Calculated properties

1. LiSrP (P6₃/mmc): hybrid DFT (HSE06) volume 22.1 Å³ per atom